Computed values

Within harmonic transition-state theory on rev-vdW-DF2, the reaction MoCp(CO)2(NO)* → Mo(CO)2(NO)* + (Cp)* on Mo(110) precovered with 1.1 (Cp) per nm² (in-plane cell area 1.75 nm²) (remark: this method missed its lab check on clean surfaces' barriers; DFT didn't follow the whole path; may be too fast, as any rise to the separated fragments isn't counted) is found to have a log10 of the reactive sticking probability at 300 °C, assuming no blocking by the layer of 0.0.